CHGNet 0.3.0 (machine-learned potential) run on tetragonal Ga2InAs3 [No. 119], ε_biax = -0.8% in the (001) plane (remark: without LO-TO splitting) finished: highest Γ-point phonon frequency = 179 cm⁻¹
LDA run on tetragonal WHf3CN3 [No. 99] (remark: doubtful) finished: density of states N(E) averaged over approximately EF ± 0.2 eV = 0.400 states/eV per atom